Simulation summary

- Li$_4$Ge$_5$O$_{12}$ [P$\bar{1}$]: r2SCAN K$_0$ 84 GPa
- Mg36FeIr17 [P4/mmm]: r2SCAN K$_0$ 79 GPa
- AuCu3-type ThSn3 [Pm-3m]: r2SCAN+rVV10 K$_0$ 78 GPa
- LaMgPdSi$_2$ [P4/nmm]: r2SCAN K$_0$ 90 GPa
- KAu$_2$Cd$_3$ [P6/mmm]: r2SCAN K$_0$ 47 GPa
- LaAl$_2$Si$_2$ [P$\bar{3}$m1]: r2SCAN+rVV10 K$_0$ 79 GPa
- Hg$_2$SnGeAs$_4$ [I$\bar{4}$]: r2SCAN+rVV10 K$_0$ 61 GPa
- RuSi15C16 [Cm]: r2SCAN K$_0$ 226 GPa
- distrontium copper trioxide [Immm]: r2SCAN+U+rVV10 K$_0$ 112 GPa
- FeNiSi [Pnma]: PBEsol K$_0$ 192 GPa
- MgGe(BO$_3$)$_2$ [R$\bar{3}$]: r2SCAN+U K$_0$ 168 GPa
- Y15C19 [P4/mnc]: r2SCAN K$_0$ 118 GPa